With rev-vdW-DF2, we obtain for a sheet of Sc2BiSbTe6 in Cm (1 layer) (remark: doubtful) an ionization potential of 5.40 eV.

Calculations on a substitutional phosphorus impurity at the tellurium site in a sheet of InGeTe₃ (x_P = 4.17%) with DFT (r2SCAN) yield a z_max − z_min of the atomic positions of 3.990 Å, a mean dopant–nearest-neighbour distance of 2.295 Å and a relative variation of the area per atom of -1.783 %.

Calculations on a neutral vacancy on the selenium sublattice (next to 3 Cd and 3 Mg) in Sn₂Cd₂MgSe₅ in Cm (30-atom host supercell, chemical potentials taken from the elemental phases) with r2SCAN+SOC (remark: doubtful: it includes the strain energy of another functional's geometry) yield a formation energy of 2.85 eV.

With HSEsol, we obtain for a substitutional potassium impurity at the yttrium site in ThSi2-type YSi₂ in I4₁/amd (x_K = 25%) a N(E) within ~0.4 eV of EF of 0.302 states/eV per atom.

Calculations on a substitutional copper impurity at the palladium site in Ni₂PtPdGe₂ in P4mm (substituted fraction x = 1/4) with DFT (r2SCAN) yield an a of 3.644 Å, a c-axis lattice parameter of 6.108 Å, an average distance from the dopant site to its 13 nearest neighbors of 2.825 Å and a per-atom volume change ΔV/V0 of -0.109 %.

With mBEEF, we obtain for InSr₃O in P6₃/mmc a theoretical band gap of 0.00 eV.

With HSE12s, we obtain for BC₂V₆ in R-3 a theoretical band gap of 0.00 eV.

With rev-vdW-DF2, we obtain for a two-dimensional (2D) nanosheet of ZrTl₄Se₄ in C2/m (N = 2 layers) an electron affinity of 3.55 eV.

With DFT (LDA), we obtain for a (001)-oriented surface of InKGe₂O₆ in C2/c (8.2 Å thick layer) an ionization potential of 5.83 eV.

Calculations on the (010) surface of PbCd3Se2Te2 in Amm2 (5.0 Å film) with HSEsol yield a theoretical minimum direct band gap of 1.787 eV.

Calculations on VZr₆Sb₂ in P-62m with OFR2 yield a heat of formation of -0.47 eV/atom.

Calculations on a neutral vacancy on the calcium sublattice in Cu₄Mg₂Ca in I4/mmm (supercell of 28 atoms) with TASK yield a N(E) within ~0.4 eV of EF of 0.312 states/eV per atom.

Calculations on AlPd₆Ba₂B in C2/m with HSEsol yield a N(E) within ~0.4 eV of EF of 0.314 states/eV per atom.

Calculations on PdSiS₃ in C2/m with r2SCAN+rVV10 yield an average electron effective mass of 0.54 mₑ.

Calculations on a neutral carbon interstitial defect in In₉Mg₂Sr in P4/mmm (supercell of 24 atoms) with hybrid DFT (HSE06) yield a N(E) within ~0.4 eV of EF of 0.361 states/eV per atom.

Calculations on a two-dimensional (2D) nanosheet of Bi₂O₂ClBr in P4mm (N = 2 layers) with r2SCAN+rVV10 yield an average electron effective mass of 0.27 mₑ.